Simulation summary

| compound | symmetry | case | functional | volume [Å³/atom] |
|---|---|---|---|---|
| Na2PdC2 | P-3m1 | - | DFT-HSE06 | 18.3 |
| Y3GaN | Pm-3m, cubic | under uniaxial strain of +1.6% in the [001] direction | DFT-HSE06 | 21.4 |
| TiTaMnNi | F-43m, cubic | +1% (001) biaxial strain | r2SCAN+SOC | 13.8 |
| Rb2KBr3 | P-3m1, trigonal | - | DFT-HSE06 | 40.6 |